LDA on r2SCAN+rVV10 geometries run on freestanding (100)-oriented tetragonal ZrO2 (P42/nmc) thin film with a thickness of 8 cation layers, O exchanged for NH on both surfaces at 1 per 37 Å² each, indexed to lattice parameters 3.6, 3.6 and 5.2 Å (remark: not checked against measurements; it may have no barrier to the lower form; rough, as the bare film leaves this phase; only metastable) finished: E_sub per O replaced by NH (referenced to the clean slab, NH3 consumed, H2O formed, negative if favored) = 1.520 eV
PBEsol on r2SCAN+rVV10 geometries run on freestanding (110)-oriented tetragonal HfO2 (P42/nmc) thin film with a thickness of 6 cation layers, indexed with a = 3.6 Å, b = 3.6 Å, c = 5.2 Å, coverage of 2 HCl per 26 Å² on each surface (remark: not checked against measurements; it may have no barrier to the lower form; the bare film was held to its symmetry; only metastable) finished: average adsorption energy E_ads per HCl molecule, referenced to the clean slab (negative if favourable) = -1.565 eV
one-shot HSE06 on r2SCAN+rVV10 orbitals and geometries run on a free-standing (111) film of 5 cation layers cut from polar orthorhombic (Pca21) Hf0.5Zr0.5O2, polar axis c, Hf and Zr in alternate planes, with 2 H2O taken up on each face per 45 Å² cell (remark: the same calculation in r2SCAN+rVV10 missed its lab check; includes the effect of the field from its faces' net charge) finished: average adsorption energy E_ads per H2O molecule, referenced to the clean slab (negative if favourable) = -1.221 eV